Simulation summary

Crystal	Space group	Case	Theory	Remark	Result
rutile tin dioxide	P4_2/mnm	Sn-site Rh, charge +1, spin 1, about D2h symmetry, nucleus: O with 1 Rh at 1.96 Å and 2 Sn at 2.10 to 2.13 Å, 1.96 Å from the atom with the most spin, mean of 4 alike	HSE06	-	isotropic ¹⁷O hyperfine coupling a -6.29 MHz; axial ¹⁷O hyperfine coupling b (A∥ = a + 2b) -11.3 MHz; net spin on the atom (in its Voronoi cell) 0.122 electrons; net s spin on the atom (in its PAW sphere) 0.002 electrons; net p spin on the atom (in its PAW sphere) 0.101 electrons
hydroxylated monoclinic HfO2(-111), with 2.3 terminal OH and 2.3 bridging OH per nm²	-	C atom (in COS; bonded to O and S, and to O of the surface) of reacted COS (turned into CHO2S (with OH from the slab, on Hf)), coverage 0.76 per nm²	HSE06 ΔSCF on r2SCAN+rVV10 geometries	its lab check passed, but had no case like this; other products may be lower; less sure, as electrons probably drifted into a level that the hole pulls down	core-level C 1s binding energy (from the vacuum level of the adsorbate-free surface, calibrated to one measured line) 294.52 eV
a free-standing (010) film of 10 cation layers cut from β (C2/m) Ga2O3	-	indexed on a 12.2 × 3.0 × 5.8 Å cell, in-plane lattice relaxed, with areas as cut, bare	PBEsol on r2SCAN+rVV10 geometries	not checked against measurements	surface energy (mean of both faces) 1.33 J/m²; energy relative to the bulk β (C2/m) phase 286.9 meV per cation; magnitude of the difference between its faces' vacuum levels 0.00 eV
α-alumina	R-3c	Al-site vanadium, most stable geometry for each charge state	DD-r2SCAN	the supercell may bias an open shell's anisotropy; not checked against measurements	slope of the formation energy with tensile biaxial strain in the (001) plane (charge -1, Fermi level at the valence band top) -298 meV/%; slope of the formation energy with tensile strain under uniaxial stress along [100] (charge -1, Fermi level at the valence band top) -105 meV/%
wurtzite ZnO	P63mc	Cu on Zn's site next to Na on Zn's site, charge 0, spin 1, about Cs symmetry, nucleus: O with 1 Cu at 1.84 Å, 2 Zn at 1.97 Å and 1 Na at 2.25 Å, 1.84 Å from the atom with the most spin	DD-PBE0 on HSE06 geometries	the sign means little, as η is near 1	quadrupole coupling eQVzz/h of ¹⁷O -5.05 MHz
a-InGaO (In:Ga = 3:1)	-	O atom (bonded to 4 In; 3.05 Å from the defect) at an O vacancy with one H 2.3 Å away (charge -1; as H on metal; the missing O was bonded to 3 In; the metals nearest to the vacant site are In at 1.3 Å, In at 2.0 Å, In at 2.5 Å, In at 3.7 Å and In at 3.8 Å)	HSE06 on r2SCAN geometries	such values missed their lab check; a learned potential made the glass; the structure isn't a minimum in HSE06; it may ionize in a larger cell; metals trap two of the electrons, and in HSE06 such forms are almost never as stable as charge +1	quadrupole coupling C_Q of ¹⁷O 2.92 MHz
antipolar orthorhombic (Pbca) HfO2 with Sr on 3.12% of the cation sites, compensating vacancies on 1.56% of the O sites and uncompensated vacancies on 3.12% of the O sites	-	stress-free, one quasi-random Hf31SrO61 cell	r2SCAN+rVV10	not checked against measurements	energy relative to the polar Pca21 phase -16.4 meV per formula unit
TiN(111)–Hf0.5Zr0.5O2–TiN(111) sandwich structure with Hf0.5Zr0.5O2 in the orthorhombic phase	-	Zr atom (bonded to 7 O at 2.02 to 2.41 Å; 4.0 Å from the defect's centre; 2.7 Å into the orthorhombic Hf0.5Zr0.5O2 from the electrode's outer plane that the polarization points towards) at Cl on O's site (1.6 Å into the orthorhombic Hf0.5Zr0.5O2 from the electrode's outer plane that the polarization points towards) in a stack	r2SCAN ΔSCF	atoms' shifts narrowly missed their lab check; one small model of the interface; includes a wider rearrangement of the stack; atoms move off their sites; the stack's own moments are left out; without the defect, a final state screened by an electron from the metal, up to 1 eV under the poorly screened one; a final state screened by an electron from the metal, up to 1 eV under the poorly screened one	core-level Zr 3d binding-energy shift (relative to the same atom without the defect) -0.03 eV
an N vacancy with added 2 H near the interface of Al2O3 on GaN(0001)	-	0.9 Å into the GaN from interface 2, the N face, (000-1), of GaN against Al2O3	r²SCAN	one site in one model; a metastable level in HSE06; the passivant doesn't stay bonded at the defect; includes a wider rearrangement of the stack; the defect moves or rebonds away from this site; an unsure charge correction; the same calculation in HSE06 missed its lab check	transition level above valence band of GaN (+5/+4) 1.68 eV
(100)-oriented silicon (2×1 surface, 1 NH2 + 1 H on each dimer, all NH2 on one side of the dimer row)	-	etch step (*Si)2(*SiH)Si(NH2) + HBr(g) → (*Si)(*SiH)SiBr(NH2) + *SiH (HBr breaking the Si-Si back bond), computational cell spanning 1.18 nm² in the surface plane	rev-vdW-DF2//r2SCAN+rVV10	not checked against measurements	reaction energy (from the separated reactants to the product, at the best site found) -0.42 eV
O vacancy in the interfacial region between Al2O3 and the As-terminated GaAs(001) substrate	-	1.8 Å deep in a-Al2O3 from interface 1 (top As-terminated (001) surface of GaAs)	TASK	one site in one model; shallow levels aren't counted	stable charge with the Fermi level at the VBM of GaAs 0.00 e; stable charge with the Fermi level at the CBM of GaAs -2 e
bare Ni(111)	-	ordered monolayer of the amine C12H27N (R-NH2 → RNH2*, R = dodecyl), 3.85 molecules per nm², 1 per cell	rev-vdW-DF2	this kind of calculation missed its lab check	monolayer thickness (from the uncoated surface's top atom to the molecules', not counting H) 11.6 Å
decomposition of HCl* to Cl* and H* on the (10-12) surface of NbSi2, Si-terminated and precovered with 9.1 Cl per nm²	-	1.53 nm² of surface per periodic cell	rev-vdW-DF2	this method missed its lab check on clean surfaces' barriers; the layer has a lower arrangement that the search missed; the surface itself rearranges; counts from the reactant's rearranged layer; the search may have missed a lower arrangement of the layer; may include a further rebuilding of the surface	energy of the transition state relative to the gas-phase reactant 0.70 eV
the intermediate in the aqueous oxidation of the Si-Sb bond of SiH2(OH)-SbH2 (a cluster model of antimony-doped silicon) by peracetic acid	-	3 further explicit waters, etchant at 1 mol/L, multistep oxidation; at this point: adduct	ωB97M-V/SMD//B3LYP-D4	-	Si-Sb Wiberg bond order (bond to the leaving group) 0.85; intrinsic atomic orbital charge on the central Si 0.95 e; intrinsic atomic orbital charge on the leaving Sb 0.08 e
InAl3P4	P-43m	Ir on Al's site, an ordered alloy	DD-RSH-CAM	-	emission width at 300 K (electron capture at charge +1) 0.23 eV
crystalline GaAlAs2 (P-4m2) with 3.4×10²⁰ cm⁻³ of Se impurities at 1.56% As-site occupancy	-	chemically ordered alloy, periodic neutral impurities, r2SCAN lattice of the undoped host, spin-orbit coupling neglected	LAK on r2SCAN geometries	not checked against measurements	Fermi level above the conduction band edge (undoped host with as many electrons in rigid bands) 0.314 eV; density of states at the Fermi level (undoped host with as many electrons in rigid bands) 3.6e+21 per eV per cm³